First-principles data

| crystal | space group | case | method | remark | result |
|---|---|---|---|---|---|
| cubic Al3Sc (scandium trialuminide) | Pm-3m | Sc vacancy at the (111) antiphase boundary, with a shift of 1/2[1-10], relative to its site in the bulk | RPBE on rescaled r²SCAN geometries (VASP) | not checked against measurements | site energy at 1.2 Å from the fault center with 11 Al and 1 Sc neighbors 0.072 eV; relative energy of the site adjacent to 12 aluminum atoms at a distance of 3.5 Å from the middle of the fault 0.042 eV |
| HfZrO4 (HZO) | P21 | cerium atom occupying a hafnium lattice site (Ce_Hf), an ordered alloy | DD-RSH-CAM | this charge state isn't settled | d_min(Ce–O), q = -1 2.20 angstrom; Ce off-site displacement, q = -1 0.13 angstrom; d_min(Ce–O), q = -3 2.25 angstrom; Ce off-site displacement, q = -3 0.25 angstrom |
| Si52N56H16 model of Si-rich a-SiN:H with 13% hydrogen content | - | reaction Si-H + H2 → Si-H + H2 of one molecule with one Si-H bond, at one 1.48 Å bond picked for a low product, with the attacked Si bonded to 2 H and 2 N, and the leaving H to 1 Si, at the transition state | r²SCAN+rVV10 | the glass is a bond-switching model; other bonds change too | Bader charge on the attacked Si atom 2.96 e; AIM charge on the departing hydrogen atom -0.44 e; AIM charge on the attacking hydrogen atom from the reactant molecule -0.39 e; Bader charge on the transferred H atom 0.06 e |
| hexagonal WC (tungsten carbide) | P-6m2 | WC-type structure, in tension along [10-11], other stresses relaxed | DFT-r2SCAN | - | true stress at 13.8% tensile strain 47.4 GPa; true stress at 15% tensile strain 45.9 GPa |
| oxygen vacancy near the interface of silicon (001) with HfSiO4 | - | 7.4 Å into the amorphous HfSiO4 from interface 2, the lower (001) face of Si against HfSiO4, at a site bonded to 1 Hf + 1 Si | HISS | one site in one model; not converged with the cell's size; a lower structure may be missing; the same calculation in HSE06 missed its lab check | effective correlation energy U (negative for negative-U behavior), charge state +1 -0.39 eV |
| layered hexagonal phase of Al0.67Sc0.33N containing calcium at 8.33% and silicon at 8.33% of the cation sites, constrained to stay flat | - | stress-free, one quasi-random Al24Sc16Si4Ca4N48 cell | DFT (LDA) | not checked against measurements | a lattice parameter 3.476 angstrom; lattice parameter c 4.245 angstrom |
| O-vacancy center plus extra H in the near-interface region of the HfO2/Ge(001) structure | - | 0.4 Å into the amorphous HfO2 from interface 1, the upper (001) face of Ge against HfO2 | DFT-r2SCAN | one site in one model; includes a wider rearrangement of the stack; not checked against measurements | hydrogen binding energy (positive when bound, relative to the free atom) for a charge-conserving reaction at q = 0 2.24 eV; energy required to remove H as a free atom with EF at the top of the Ge valence band 3.39 eV |
| amorphous indium-gallium oxide (2:1 In:Ga) | - | O atom (neighbours Ga at 2.03 Å (which has 6 O), In at 2.06 Å (6 O), In at 2.14 Å (6 O), In at 2.65 Å (6 O)), defect-free, quenched sample 3, 1 eV broadening, energy scale calibrated to ZnO's measured peak | r²SCAN with half a core hole | not checked against measurements; a learned potential made the glass | O K-edge XANES peak height (absolute cross section, peak 1 of 3) 0.83 Mb; σ_abs at O K-edge peak 2 of 3 0.83 Mb; O K-edge XANES peak cross-section (peak 3 of 3) 1.07 Mb |
| sapphire (alumina) | - | complex of a hafnium atom occupying an aluminum lattice site and a hafnium atom occupying an aluminum lattice site (Hf_Al–Hf_Al), charge 0, spin 1, about Ci symmetry, nucleus: O with 2 Al at 1.77 to 1.86 Å and 2 Hf at 2.07 to 2.11 Å, 2.07 Å from the atom with the most spin, mean of 2 alike | DD-PBE0 on HSE06 geometries | the ground state is unsure; the sign means little, as η is near 1 | nuclear quadrupole coupling constant of ¹⁷O -1.85 MHz |
| Si3Ge (space group P-4m2) in which Tl replaces 6.25% of the Ge atoms (7.5×10²⁰ cm⁻³) | - | ordered alloy, periodic array of neutral dopants, at the undoped r2SCAN lattice, no spin-orbit coupling | DFT-r2SCAN | the same calculation in HSE06 missed its lab check | optical m* (undoped host, RBA, same hole density p) 0.344 m₀; unscreened free-carrier plasma energy from rigid emptying of the undoped host's valence bands to the same hole concentration 1.74 eV |
| AlN(0001) with 3/4 ML of F (1 ML = one per top-layer Al atom) | - | surface Al atom (bonded to F and 3 N; 1.7 Å below the adsorbate-free surface's top heavy atom) beside intact adsorbed NH3, coverage 1.00 per nm² | PBEsol ΔSCF on r²SCAN+rVV10 geometries | its lab check passed, but had no case like this; the slab has an unscreened polarization field; the slab's own field lowers the top's lines by roughly 0.55 eV against the substrate's; a bond of the surface opens | ΔEB(Al 2p3/2) relative to the substrate line -0.22 eV |
| ZB gallium arsenide | - | complex of a gallium monovacancy and a tin atom occupying a gallium lattice site (V_Ga–Sn_Ga), charge 0, spin 1, about Cs symmetry, nucleus: Ga with 4 As at 2.44 to 2.47 Å, 4.58 Å from the atom with the most spin, mean of 2 alike | DD-PBE0 on HSE06 geometries | probably depends on the cell's size | atomic spin population (Voronoi partitioning) 0.009 electrons |
| pristine Cu(110) | - | ordered monolayer of the carboxylic acid C9H18O2 (R-COOH → RCOO* + ½ H2, R = octyl), 5.58 molecules per nm², 1 per cell | BEEF-vdW on rev-vdW-DF2 geometries | not checked against measurements | substrate work function before coating 4.64 eV |
| Si0.5Ge0.5(100)-(2×1) with its dimer atoms each bearing one F | - | etch step (*Ge)GeF3 → *GeF + GeF2(g) (GeF2 leaving; once the site has reacted with 2 F2), 1.22 nm² cell | ωB97M-V//r²SCAN+rVV10 | not checked against measurements; one random arrangement of the alloy; other bonds change too | reaction energy to the adsorbed products, before desorption 0.57 eV |
| hydroxylated monoclinic HfO2(-111) surface with terminal and bridging OH densities of 2.3 and 2.3 nm⁻², respectively | - | reaction O-H* + ZrCp(NMe2)3 → O-Zr(C5H5)(NMe2)2* + HNMe2 (first ligand exchange), 1.31 nm² cell | RPBE//r²SCAN+rVV10 | not checked against measurements | adsorption energy before reaction (negative if bound) 1.66 eV; E_rxn (separated products vs. separated reactants) 0.07 eV; E(separated products, best site found) − E(separated reactants) -0.53 eV; energy change from separated reactants to products still adsorbed on the surface 0.30 eV; energy required to desorb the gaseous product -0.23 eV |
| 4H-silicon carbide | P63mc | complex of a phosphorus atom occupying a carbon lattice site and an arsenic atom occupying a silicon lattice site (P_C–As_Si), on the hexagonal site of C and the quasi-cubic site of Si, net spin 0 μB at charge +2 and 1 μB at charge +1, in a metastable form at charge +2 | DFT-r2SCAN | the same atoms are lower as another defect; one charge is never the lowest (negative U); the pair isn't bound at some charges; this method missed its lab check | charge-state transition level (2+/+) referenced to the VBM 2.06 eV; charge-state transition level (2+/+) under the CBM 0.55 eV |
| Al0.67Sc0.33N:Hf,C (rock salt, Hf cation fraction 4.17%, C anion fraction 4.17%) | - | stress-free, one quasi-random Al30Sc16Hf2C2N46 cell | r²SCAN+rVV10 | this method missed its lab check | energy above the wurtzite phase 100.6 meV per formula unit |
| amorphous indium-zinc oxide (5:1 In:Zn) | - | In atom (bonded to 5 O; to 6 O without the defect; 2.65 Å from the defect) at an O vacancy (charge 0; the missing O was bonded to 4 In; nearest metals In at 1.9 Å, In at 2.3 Å, In at 2.5 Å, In at 2.7 Å and Zn at 3.1 Å) | DFT-r2SCAN | such values missed their lab check, which had only other elements; a learned potential made the glass; it may ionize in a larger cell | ¹¹⁵In NMR quadrupolar coupling parameter C_Q 276 MHz; EFG asymmetry parameter η 0.64 |
| tetragonal MgZnSe2 | P-4m2 | niobium atom occupying a magnesium lattice site (Nb_Mg), an ordered alloy | DD-RSH-CAM | - | E_ZPL (electron capture, initial charge +2) 2.75 eV; lattice relaxation energy for electron capture by the +2 charge state 0.43 eV; average vibrational quantum for electron capture by a centre of charge +2 28 meV; HR factor S, lower limit (e⁻ capture, charge state +2) 15.3; configuration-coordinate crossing-point barrier for electron capture by the +2 charge state 3.11 eV; Eem (radiative e⁻ capture, initial charge +2) 2.32 eV |
| gaseous Rh(acac)(C4H6) | - | name: (acetylacetonato)(butadiene)rhodium | binary-encounter-Bethe (BEB) theory on G0W0 levels//ωB97X-D3(BJ) | not checked against measurements | Maxwellian EII rate coefficient at kT_e = 2 eV 1.6e-15 m³/s; Maxwellian EII rate coefficient at kT_e = 3 eV 1e-14 m³/s; Maxwellian EII rate coefficient at kT_e = 5 eV 5.4e-14 m³/s; Maxwellian EII rate coefficient at kT_e = 10 eV 2.5e-13 m³/s |
| low-cristobalite SiO2 (101) facet terminated by single silanols at 4.9/nm² | - | B atom (in a molecule with no bond to the surface; bonded to 3 O) of intact adsorbed B(OEt)3, coverage 0.61 per nm² | r²SCAN ΔSCF on r²SCAN+rVV10 geometries | not checked against measurements | core-level B 1s binding-energy shift (relative to B bonded to 3 O in gaseous B(OEt)3) 0.96 eV; initial-state part of the B 1s shift (relative to B bonded to 3 O in gaseous B(OEt)3) 1.59 eV; final-state (screening) part of the B 1s shift (relative to B bonded to 3 O in gaseous B(OEt)3) -0.63 eV |
| the aqueous cleavage of the Cd-S bond of Cd(OH)(H2O)2-SH (a cluster model of CdS) by HF | - | 3 further explicit waters, etchant at 1 mol/L, a path on which the metal first binds the new group | ωB97M-V/C-PCM//B3LYP-D4 | this method missed its lab check; the change with temperature is unreliable; the metal has fewer neighbors than in many solids, so may react far more easily than its film; the metal may hold too few waters; ωB97M-V's barriers on metals are below measured ones | log10 k (Eyring, per bond, k in s⁻¹, 80 °C, 1 M etchant) 2.3 |
| amorphous Ga2O3 | - | O atom (bonded to 3 Ga; 2.83 Å from the defect) at an O vacancy (charge 0; the missing O was bonded to 3 Ga; nearest metals Ga at 1.4 Å, Ga at 1.7 Å, Ga at 2.5 Å, Ga at 3.3 Å and Ga at 3.4 Å) | DFT-r2SCAN | not checked against measurements; a learned potential made the glass; with the core hole its sign may differ | initial-state O 1s core-level binding energy shift relative to the O average in the defect-free film 0.69 eV; defect-induced initial-state shift in the O 1s binding energy of the same atom 0.18 eV |
| the reaction Al(CH3CH(CH2)CH3)3Cl* + ZrCp2Cl* → Zr(CH3CH(CH2)CH3)Cp2Cl* + Al(CH3CH(CH2)CH3)2Cl* on Al-terminated D023-ZrAl3(110) | - | - | rev-vdW-DF2 | this method puts whole depositions too far uphill | surface reaction energy ΔE, each adsorbate in its own cell 0.20 eV |